HISS run on CaZr5N6 (C2/m, #12) finished: calculated bandgap = 0.00 eV
LDA run on BaBi3 (C2/m) finished: calculated bandgap = 0.00 eV
LDA run on Ti2TaIr (P4/mmm, #123), (110) face, t_film = 6.5 Å finished: calculated bandgap = 0.00 eV
r²SCAN run on KTcO3 (P21/m, #11) finished: calculated bandgap = 1.16 eV
HSE12s run on yttrium monocarbide (C2/m, #12), (010) face, t_film = 7.0 Å finished: calculated bandgap = 0.00 eV
HSE06 run on FeCu8 (I4/mmm, #139), (001) face, t_film = 3.5 Å (remark: not the ground state) finished: calculated bandgap = 0.00 eV
PBEsol run on Y4Ni3RuGa (Cm, #8) finished: calculated bandgap = 0.00 eV
HSE06 run on FePt2 (I4/mmm, #139), (001) face, t_film = 17.0 Å finished: calculated bandgap = 0.00 eV
HSE06 run on LaAuS2 (Pmma), (001) surface, 11.5 Å film finished: calculated bandgap = 1.53 eV
optB88-vdW run on LISe (R-3m, #166) finished: calculated bandgap = 0.84 eV [expt.: LiInSe2 (Pna21): band gap = 2.83 eV (298 K)]
HISS run on Nb2TaMo5W (Cm, #8) finished: calculated bandgap = 0.00 eV
HSE06 run on Hf2Se3 (C2/c, #15) finished: calculated bandgap = 0.00 eV
r²SCAN run on Sc2GaTe (Cmcm, #63) finished: calculated bandgap = 0.00 eV
r²SCAN run on Ca2AlF8, (100)-oriented film, ≈13-Å-thick layer with the outermost Ca substituted by Ba, indices in the ordered crystal's lattice basis finished: calculated bandgap = 0.00 eV
v2-sregTM run on Zr5Mo (P4/mmm, #123), (110) face, t_film = 7.0 Å finished: calculated bandgap = 0.00 eV
M05 run on ordered Mg0.5Zn0.125Cd0.375Te (C2, #5) finished: calculated bandgap = 3.52 eV
rMS-RPBEl run on Sr6SiGeO2 (Pmn21) finished: calculated bandgap = 0.57 eV
GW (G0W0 from r2SCAN) run on BiSbP2S2 (P1, #1) finished: calculated bandgap = 1.51 eV
r2SCAN+SOC run on Sc2Rh3Ga (P-3m1, #164) finished: calculated bandgap = 0.00 eV
HSE06 run on LaRh4Ge2 (P42/mnm, #136), (001) face, t_film = 9.7 Å finished: calculated bandgap = 0.00 eV
r²SCAN run on ordered K1.5Na1.5Bi (P3m1, #156) finished: calculated bandgap = 0.36 eV
PBEsol run on Li14Mn2O9 (P-3) finished: calculated bandgap = 1.74 eV
HSE06 run on BaBiS2F (P4/nmm, #129), (101) face, t_film = 11.8 Å finished: calculated bandgap = 0.84 eV
DD-r2SCANH run on ordered Ca2Mg0.5Cd0.5PAs (Cm, #8) finished: calculated bandgap = 2.20 eV